Calculated properties

Compound	Space group	System	Functional	Result
Y2Os2Al	P4/mbm	no spin	DFT (r2SCAN)	ρ$_{calc}$ 9.50 g/cm3; E$_{coh}$ 5.91 eV atom⁻¹; density of states at the Fermi level 0.852 per eV per atom
Ni4Be3	P4/mmm	-	DFT (r2SCAN)	ρ$_{calc}$ 6.63 g/cm3; formation energy ΔE$_{cp}$ relative to the most competing phases 136 meV atom⁻¹; E$_{coh}$ 4.55 eV atom⁻¹; density of states at the Fermi level 0.39 per eV per atom